DFT results

Compound  Symmetry  Case  Method  Result
Rh4Cu(01-12) surface  R-3m  -  DFT (r2SCAN)  surface energy 2.3 J/m²
LiMnVF6  P321  -  derived from displacements and Berry phases for the dielectric response (r²SCAN+U)  mean frequency of the polar vibrations 211 cm⁻¹
Bi2Te2O7  C2/m  -  hybrid DFT (HSE06)  electronic permittivity 4.17; lowest optical vibration at Γ -51 cm⁻¹; highest vibration at Γ, with the longitudinal shift 783 cm⁻¹
C15 HfW2  Fd-3m  -  r²SCAN+rVV10  shear modulus 104 GPa; Young's modulus 272 GPa
Sr2Fe2O5  Ima2  -  r²SCAN+U, with HSE06's ε∞  largest coupling of a longitudinal thickness vibration 0.8 %; largest longitudinal piezoelectric voltage coefficient 24.0 mV m/N; largest harvesting figure e31,f²/ε 3.4 GPa; largest coupling of a shear thickness vibration 2.2 %
CeThSi4  I-4m2  -  DFT (r2SCAN)  calculated band gap 0.0 eV
HfGe2O6  P42/mnm  temperature: 300  Boltzmann equation in PET-MAD, on a structure that the potential relaxed and DFT didn't  share of the lattice thermal conductivity that is tunnelling between modes at 300 K by the Boltzmann equation in a learned potential 4.05 %; share of the heat-carrying phonons' scattering that is by four-phonon collisions at 300 K by the Boltzmann equation in a learned potential 2.9 %; free path beyond which half of the heat is carried at 300 K by the Boltzmann equation in a learned potential 41.7 nm; lattice thermal conductivity along a at 300 K by the Boltzmann equation in a learned potential 12.09 W/(m K); lattice thermal conductivity along b at 300 K by the Boltzmann equation in a learned potential 12.09 W/(m K); lattice thermal conductivity along c at 300 K by the Boltzmann equation in a learned potential 15.07 W/(m K)
Fe4Ni5  I4/mmm  j: 0.3, double counting: fixed, bands: r2scan, kelvin: 600  r²SCAN+DMFT at 600 K with J = 0.3 eV and a fixed double counting  resistivity's change with a tenth of the assumed scattering rate 46 %
Cd5OS4  I-4  temperature: 600, bands: hse06, carriers: electrons, doping: 19  AMSET without the carriers' screening of phonons (r²SCAN's bands fitted to HSE06's, with spin-orbit coupling)  Seebeck coefficient with 10¹⁹ electrons per cm³ at 600 K by AMSET -171 μV/K; peak power factor with electrons at 600 K by AMSET 3.4 μW/(cm K²); peak power factor with electrons at 600 K by AMSET along the best axis 3.4 μW/(cm K²); ratio of the best axis's peak power factor with electrons at 600 K by AMSET to the worst axis's at that doping 1.0; peak figure of merit with electrons at 600 K for an assumed lattice 0.17
barium digermanate  Cmce  -  hybrid DFT (HSE06)  volume 12 Å³ per atom
Pb3S2I2  C2/m  -  optB86b-vdW  density 6.50 g/cm³; energy above competing phases 28 meV/atom
Zr4TaC4  I4/m  -  DFT (r2SCAN)  largest atomic moment 0.11 μB; magnetisation 0.03 T; size of the spin polarisation at Fermi level 4 %; lead of parallel spins over the best other order 4 meV per magnetic atom
PaRu2Ga  P4/mmm  -  DFT (r2SCAN)  net moment 0.0 μB per atom
BaSrFe4O8  P-31m  start: r²SCAN  spin-polarised G0W0 from r²SCAN  margin from the conduction edge up to the lowest empty d level by G0W0 from r2SCAN 0.00 eV
orthorhombic potassium niobate  -  -  r²SCAN+rVV10  net moment 0.0 μB per atom
SrMg2Sb2  P-3m1  -  DD-RSH-CAM with spin-orbit coupling  calculated excess of the least direct gap over the band gap by DD-RSH-CAM 0.73 eV